Calculated properties

tungsten(VI) sulfide (P6/mmm, #191) was studied in PET-OMat-S (machine-learned potential) (remark: doubtful: it includes the strain energy of another functional's geometry), where its E − E(P4/nmm) equals 24.23 meV atom⁻¹.